DFT results

GeC₃Si₁₂ [Pm, no. 6] by DFT (PBE) (remark: doubtful: it includes the strain energy of another functional's geometry) => mixing enthalpy with respect to R3m GeSi₃ and R3m CSi₃ 64.22 meV per atom